DFT results

the second transition state in the aqueous cleavage of the Sn-O bond of Sn(OH)3-OSn(OH)3 (a cluster model of SnO2) by H2PO4⁻, 3 further explicit waters, etchant at 1 mol/L, a path on which the metal first binds the new group; at this point: Sn-O breaks / B3LYP-D4/C-PCM / Sn–O distance to the leaving group 3.128 Å / magnitude of the imaginary vibrational frequency 75 cm⁻¹
gaseous Sn(O)Me⁻, singlet, anion of: methyloxotin / ωB97X-D3(BJ) / distance between the tin and oxygen atoms 1.876 Å / distance between the tin and carbon atoms 2.251 Å / C–Sn–O angle 101 degrees
transition state in the aqueous cleavage of the Sn-O bond of Sn(OH)3-OSi(OH)3 (a cluster model of a silicate of Sn) by acid hydrolysis with H3O⁺, 3 further explicit waters, etchant at 1 mol/L, hydrolysis; at this point: Sn-O breaks / B3LYP-D4/C-PCM / Sn–O distance to the leaving group 2.994 Å / magnitude of the imaginary vibrational frequency 68 cm⁻¹
gaseous SnOI⁻, singlet, anion of: iodooxotin / ωB97X-D3(BJ) / distance between the tin and oxygen atoms 1.848 Å / distance between the tin and iodine atoms 2.907 Å / I–Sn–O angle 106 degrees
second transition state in the aqueous cleavage of the Sn-O bond of Sn(OH)3-OSi(OH)3 (a cluster model of a silicate of Sn) by H3PO4, 3 further explicit waters, etchant at 1 mol/L, a path on which the metal first binds the new group; at this point: 2 H transfers / B3LYP-D4/C-PCM / Sn–O distance to the leaving group 2.168 Å / magnitude of the imaginary vibrational frequency 626 cm⁻¹
the second transition state in the aqueous cleavage of the Sn-O bond of Sn(CH3)(OH)2-OSn(OH)2CH3 (a cluster model of a tin-oxo resist) by H3PO4, 3 further explicit waters, etchant at 1 mol/L, a path on which the metal first binds the new group; at this point: 3 H transfers / B3LYP-D4/C-PCM / Sn–O distance to the leaving group 1.989 Å / magnitude of the imaginary vibrational frequency 645 cm⁻¹
aqueous-phase Sn(OH)3-OZn(OH)(H2O)2, before reaction begins at the bond denoted by the dash / B3LYP-D4/C-PCM / Sn–O distance to the leaving group 1.933 Å
gaseous SnOCl2⁺, doublet, cation of: dichlorooxotin / ωB97X-D3(BJ) / distance between the tin and oxygen atoms 1.931 Å / Sn(center)–Cl(ligand) distance 2.211 Å / chlorine–tin–chlorine angle 125 degrees / Cl–Sn–O angle 118 degrees
gaseous Sn(dmamp)2⁺, doublet, cation of: bis(1-dimethylamino-2-methyl-2-propoxo)tin / ωB97X-D3(BJ) / Sn(center)–O(ligand) distance 1.967 Å / Sn(center)–N(ligand) distance 2.309 Å / nitrogen–tin–nitrogen angle 170 degrees / narrowest N–Sn–O angle 82 degrees / largest angle subtended at Sn by N and O 93 degrees / oxygen–tin–oxygen angle 110 degrees
gaseous Sn(OH)(Me-amd)⁻, doublet, rearranged, anion of: (N,N'-dimethylacetamidinato)(hydroxo)tin / ωB97X-D3(BJ) / distance between the tin and oxygen atoms 2.068 Å / shortest Sn–N interatomic distance 2.192 Å
the first transition state in the aqueous cleavage of the Sn-O bond of Sn(OH)3-OSn(OH)3 (a cluster model of SnO2) by H3PO4, 3 further explicit waters, etchant at 1 mol/L, a path on which the metal first binds the new group; at this point: Sn-O forms and H transfer / B3LYP-D4/C-PCM / Sn–O distance to the leaving group 2.208 Å / magnitude of the imaginary vibrational frequency 60 cm⁻¹ / bond-forming Sn–O distance 2.995 Å / ∠(incoming group···central atom–leaving group) 62 degrees
the first intermediate in the aqueous cleavage of the Sn-O bond of Sn(OH)3-OZn(OH)(H2O)2 (a cluster model of an oxide of In, Ga, Zn or Sn, such as IGZO or ITO) by HF, 3 further explicit waters, etchant at 1 mol/L, a path on which the metal first binds the new group; at this point: with the bond whole and a new group other than water on the metal / B3LYP-D4/C-PCM / Sn–O distance to the leaving group 2.124 Å / Sn-F bond length (entering group) 2.047 Å / new bond–leaving group bond angle 87 degrees